[r²SCAN] YGe3 in Cmcm: shear modulus = 56.9 GPa, Young's modulus = 138 GPa, Poisson ratio = 0.21, density = 6.16 g/cm³, hydrostatic bulk modulus = 80.2 GPa, universal anisotropy index = 0.11
[r²SCAN] Ba2Sr6PdPt in Fm-3m: net magnetic moment = 0.06 μB per atom